{"compound": "AsIn3P2", "space_group": "Pmm2", "system": "Sn_P (site 3 of 3), 1 in every 8 substituted", "method": "DFT-r2SCAN", "lattice parameter along the a axis [angstrom]": 4.242, "lattice constant b [angstrom]": 12.87, "cell parameter along the c axis [angstrom]": 6.012, "average bond length at the dopant site (4 nearest neighbors) [angstrom]": 2.761, "volume change per atom [%]": 2.798}
{"compound": "SrCaPd2In", "space_group": "Cc", "method": "DFT-r2SCAN", "D(E) averaged from about 0.4 eV below to about 0.4 eV above EF [states/eV per atom]": 0.417, "mixing energy relative to Sr2Pd2In and Ca2Pd2In in the C2/c structure [meV per atom]": 7.608}
{"compound": "β-Sn", "space_group": "I41/amd", "system": "(110) surface, 6.3 Å film", "method": "DFT (LDA)", "specific surface energy [J/m2]": 0.79, "experimental value": "Sn (I41/amd): mean surface energy 0.685 J/m² (in Sn vapour, wire stretching)"}
{"compound": "C2TaV", "space_group": "P4/mmm", "system": "(110) face, 10.8-Å-thick slab", "method": "DFT-r2SCAN", "computed bandgap [eV]": 0.00}
{"compound": "Si5GeN8", "space_group": "Cc", "system": "Al substituting for Si (site 2 of 5), 1 in 10", "method": "DFT-r2SCAN", "computed largest energy gap near the Fermi level [eV]": 4.843, "computed energy gap between occupied and unoccupied states [eV]": 0.000}
{"compound": "HgKSb", "space_group": "P63/mmc", "method": "DFT-PBEsol", "volume per atom [Å3/atom]": 33.5}
{"compound": "Cu5Ni", "space_group": "C2/m", "system": "(110) face, 9.8-Å-thick slab", "method": "DFT-PBE", "electron work function [eV]": 4.50}
{"compound": "CSi7", "space_group": "R3m", "method": "DFT-PBEsol", "volume per atom [Å3/atom]": 17.5}